DFT results

- K$_{4}$AuI$_{3}$ in Cmmm: r²SCAN+rVV10 m$_{e}$* along c 0.35 m0, electron effective mass along the b axis 0.78 m0, effective electron mass in the a direction 1.8 m0
- Ti2V2O7 in C2/m: r²SCAN+U electron effective mass in a direction tilted 13 degrees from the perpendicular to the ab plane 2.9 m0, effective mass m$_{n}$* for electrons 13° away from the a axis 22 m0
- SrRuIrO$_{6}$ in P312: r2SCAN meta-GGA in-plane (ab) electron effective mass 2.3 m0, m$_{e}$* along c 44 m0
- KF2 in C2: r2SCAN meta-GGA effective electron mass in the a direction 42 m0
- monoclinic Na$_{4}$P$_{4}$O$_{12}$·4H$_{2}$O in P2$_{1}$/c: r2SCAN meta-GGA electron effective mass at 9° from [101] 0.57 m0, electron effective mass perpendicular to that direction 0.54 m0
- MgHg$_{2}$CdSe$_{4}$ in I$\bar{4}$2m: r²SCAN+rVV10 in-plane (ab) electron effective mass 0.081 m0, m$_{e}$* along c 0.093 m0
- Cs$_{2}$HgPb in Cmcm: r2SCAN meta-GGA effective electron mass in the a direction 0.46 m0, electron effective mass along the b axis 0.72 m0, m$_{e}$* along c 1.2 m0
- MgZnS2 in Pmn21: r2SCAN meta-GGA effective electron mass in the a direction 0.23 m0, m$_{e}$* along c 0.26 m0, electron effective mass along the b axis 0.28 m0
- K$_{2}$CrCl$_{4}$ (potassium tetrachlorochromate(II)) in P4/mmm: r²SCAN+U+rVV10 in-plane (ab) electron effective mass 6.7 m0, m$_{e}$* along c 43 m0
- PuMg$_{2}$H$_{7}$ in P4$_{1}$2$_{1}$2: r2SCAN meta-GGA in-plane (ab) electron effective mass 24 m0, m$_{e}$* along c 4.0 m0
- Sr$_{3}$Ti$_{5}$O$_{12}$ in C2/c: r²SCAN+U effective electron mass in the a direction 2.1 m0, effective electron mass along c* 9.2 m0, electron effective mass along the b axis 21 m0
- attakolite (CaMnAl$_{4}$SiO$_{3}$(PO$_{4}$)$_{3}$(OH)$_{5}$): r²SCAN+U electron m* at 13° relative to the c axis 1.0 m0, electron effective mass along the b axis 1.1 m0, CB effective mass m$_{e}$* at 13° from the a* direction 1.1 m0